First-principles data

- dissociative electron attachment to gas-phase CaF yielding F⁻ and Ca: PBE0-D3(BJ)//ωB97X-D3(BJ) (remark: not checked against measurements) thermodynamic threshold energy at 0 K 2.30 eV
- the gas-phase dissociative electron attachment e⁻ + NMe2Pr → CH3NCH2CH2CH3⁻ + CH3, parent molecule: N,N-dimethylpropylamine: CCSD(T)//ωB97X-D3(BJ) (remark: not checked against measurements) thermodynamic threshold energy at 0 K 2.60 eV
- electron-impact ion-pair formation from gas-phase Cl₂O giving ClO⁺ and Cl⁻: CCSD(T)//ωB97X-D3(BJ) (remark: not checked against measurements) thermodynamic threshold energy at 0 K 8.71 eV
- the gas-phase dissociative ionization e⁻ + GeH2(iBu) → GeH(iBu) + H⁺ + 2 e⁻: ωB97M-V//ωB97X-D3(BJ) (remark: not checked against measurements) thermodynamic threshold energy at 0 K 15.76 eV
- gas-phase dissociative electron attachment e⁻ + n-C5H12 → nPr⁻ + C2H5, parent molecule: pentane: ωB97M-V//ωB97X-D3(BJ) (remark: not checked against measurements) thermodynamic threshold energy at 0 K 3.78 eV
- gas-phase ion-pair formation e⁻ + MoCl5(OMe2) → MoCl4(OMe2)⁺ + Cl⁻ + e⁻: PBE0-D3(BJ)//ωB97X-D3(BJ) (remark: not checked against measurements) thermodynamic threshold energy at 0 K 6.42 eV
- ZrCl₄⁻ formation from gaseous ZrCl₄(C₂H₄) by electron-induced dipolar dissociation with loss of C₂H₄⁺: PBE0-D3(BJ)//ωB97X-D3(BJ) (remark: not checked against measurements) thermodynamic threshold energy at 0 K 8.85 eV
- ionizing collision of an electron with a free RuF₃(OH) molecule producing RuF₂(OH) + F⁺ + 2e: CCSD(T)//ωB97X-D3(BJ) (remark: not checked against measurements; a ground state's spin is unsure) thermodynamic threshold energy at 0 K 20.82 eV
- gas-phase dissociative ionization e⁻ + In(dmae) → In + dmae⁺ (rearranged) + 2 e⁻, dmae: 2-dimethylaminoethoxo: B2GP-PLYP-D3(BJ)//ωB97X-D3(BJ) (remark: not checked against measurements) thermodynamic threshold energy at 0 K 8.74 eV
- reaction GeCl₃(NH₂)(g) + e⁻ → GeCl₂(NH₂)⁻(g) + Cl(g): CCSD(T)//ωB97X-D3(BJ) (remark: not checked against measurements) thermodynamic threshold energy at 0 K 0.79 eV
- gas-phase dissociative ionization e⁻ + BH2(NEt2) → BH(NEt2) + H⁺ + 2 e⁻: ωB97M-V//ωB97X-D3(BJ) (remark: not checked against measurements) thermodynamic threshold energy at 0 K 18.03 eV
- the gas-phase ion-pair formation e⁻ + AsMe3 → AsMe2⁺ + CH3⁻ + e⁻: B2GP-PLYP-D3(BJ)//ωB97X-D3(BJ) (remark: not checked against measurements) thermodynamic threshold energy at 0 K 10.55 eV